Calculated properties

Crystal & Space group & System & Functional & Result \\
\hline
ScVO$_{3}$ & #161 & - & BLYP & magnetic moment 0.40 Bohr magnetons per atom \\
Ru$_{2}$Rh & #15 & - & DFT (r2SCAN) & mean atomic volume 13.5 Å3/atom \\
RuNiCu & #107 & - & SevenNet-0 (machine-learned potential) & mean atomic volume 12.2 Å3/atom \\
Pb$_{2}$AlTaO$_{6}$ & #225 & - & DFT (r2SCAN) & hole conductivity effective mass (directional harmonic mean) 0.463 m_0 \\
TaNb$_{2}$TiC$_{4}$ & #156 & - & PET-OMat-S (machine-learned potential) & softest optical mode frequency at q = 0 (negative if unstable) 104.1 1/cm \\
ScAlO$_{3}$ perovskite & #62 & - & r2SCAN+D3(BJ) & enthalpy of formation -3.63 eV/atom \\
ordered NbSe$_{0.75}$S$_{0.25}$ & #187 & external pressure of 10 GPa & DFT (r2SCAN) & softest optical mode frequency at q = 0 (negative if unstable) 94.59 1/cm \\
ordered Ga$_{0.5}$Al$_{0.5}$N & #166 & external pressure of 8 GPa & DD-RSH-CAM & calculated smallest direct gap 5.199 eV \\